Within r2SCAN on HSE06 geometries, a complex of a fluorine-on-carbon substitution and a beryllium-on-silicon substitution in 4H-CSi (4H polytype, charge 0, spin 1/2, on the hexagonal site of Si and the quasi-cubic site of C, about C1 symmetry, nucleus: Si with 3 C at 1.85 to 1.86 Å, with the most spin) (remark: this charge is never the stable one; the isotropic part lacks core polarization) is found to have an isotropic hyperfine constant a(²⁹Si) of -364 MHz and a ²⁹Si anisotropic hyperfine parameter b (with A∥ = a + 2b) of -62.6 MHz.